Calculations on NbAu8 (space group I4/mmm, tetragonal) with r2SCAN meta-GGA yield a resistivity times mean free path along worst axis of 27.1 ×10⁻¹⁶ Ω m².

Calculations on Ca8PtZn2 (space group Cm, monoclinic) with r2SCAN meta-GGA yield a resistivity times mean free path along worst axis of 35.0 ×10⁻¹⁶ Ω m².

With r2SCAN meta-GGA, we obtain for La6CuAg (space group I4/mmm, tetragonal) a resistivity times mean free path along worst axis of 111 ×10⁻¹⁶ Ω m².

With r2SCAN meta-GGA, we obtain for ScNiGa2 (space group Cmcm, orthorhombic) a resistivity times mean free path along worst axis of 21.1 ×10⁻¹⁶ Ω m².

Calculations on La2CeNiPt2Sn3 (space group Amm2) with r2SCAN meta-GGA yield a resistivity times mean free path along worst axis of 50.8 ×10⁻¹⁶ Ω m².

Calculations on SrMgPt (space group P-62m, hexagonal) with r2SCAN meta-GGA yield a resistivity times mean free path along worst axis of 25.4 ×10⁻¹⁶ Ω m².

With r2SCAN meta-GGA, we obtain for NbMnB4 (space group P6/mmm) a resistivity times mean free path along worst axis of 10.7 ×10⁻¹⁶ Ω m² and a spin polarisation of current of -33 %.

With r2SCAN meta-GGA, we obtain for CuAgAl (space group C2/m, monoclinic) a resistivity times mean free path along worst axis of 11.2 ×10⁻¹⁶ Ω m².

Calculations on Mg2Ga2Al (space group P4/mbm) with r2SCAN meta-GGA yield a resistivity times mean free path along worst axis of 10.8 ×10⁻¹⁶ Ω m².

With r2SCAN meta-GGA, we obtain for SrMg4Cu2 (space group P42/mnm, tetragonal) a resistivity times mean free path along worst axis of 16.1 ×10⁻¹⁶ Ω m².

With r2SCAN meta-GGA, we obtain for Mg5Ag4In4 (space group I4/m) a resistivity times mean free path along worst axis of 15.8 ×10⁻¹⁶ Ω m².

Calculations on Ba3Ga2Si3 (space group Cmcm, orthorhombic) with r2SCAN meta-GGA yield a resistivity times mean free path along worst axis of 50.5 ×10⁻¹⁶ Ω m².

Calculations on V3Cr3Sn2 (space group R32, rhombohedral) with r2SCAN meta-GGA yield a resistivity times mean free path along worst axis of 35.6 ×10⁻¹⁶ Ω m² and a spin polarisation of current of -13 %.

Calculations on ScIr2O6 (space group P-31m) with r2SCAN meta-GGA yield a resistivity times mean free path along worst axis of 331 ×10⁻¹⁶ Ω m².

Calculations on La6RuIrPt2 (space group R3, rhombohedral) with r2SCAN meta-GGA yield a resistivity times mean free path along worst axis of 33.5 ×10⁻¹⁶ Ω m².

Calculations on Y2MgRh3Ge4 (space group P-4m2, tetragonal) with r2SCAN meta-GGA yield a resistivity times mean free path along worst axis of 36.1 ×10⁻¹⁶ Ω m².

With r2SCAN+rVV10, we obtain for La6Bi2SbSe3 (space group C2/m, monoclinic) a resistivity times mean free path along worst axis of 27.9 ×10⁻¹⁶ Ω m².

With r2SCAN meta-GGA, we obtain for Dy2PtAl6Si4 (space group R-3m) a resistivity times mean free path along worst axis of 86.6 ×10⁻¹⁶ Ω m².

Calculations on LiU2PuS4 (space group P2/m, monoclinic) with r2SCAN meta-GGA yield a resistivity times mean free path along worst axis of 335 ×10⁻¹⁶ Ω m².

With r2SCAN meta-GGA, we obtain for Li6CeU2N6 (space group P-3, trigonal) a resistivity times mean free path along worst axis of 253 ×10⁻¹⁶ Ω m² and a spin polarisation of current of 100 %.

With r2SCAN meta-GGA, we obtain for ZrTaAs (space group I4/mmm, tetragonal) a resistivity times mean free path along worst axis of 20.4 ×10⁻¹⁶ Ω m².

With r2SCAN meta-GGA, we obtain for CeVOSe2 (space group C2/m, monoclinic) a resistivity times mean free path along worst axis of 125 ×10⁻¹⁶ Ω m² and a spin polarisation of current of 70 %.

With r2SCAN meta-GGA, we obtain for HfTa2Mo (space group P4/mmm, tetragonal) a resistivity times mean free path along worst axis of 10.9 ×10⁻¹⁶ Ω m².

Calculations on MgTiNi2 (space group P4/mmm, tetragonal) with r2SCAN meta-GGA yield a resistivity times mean free path along worst axis of 8.57 ×10⁻¹⁶ Ω m².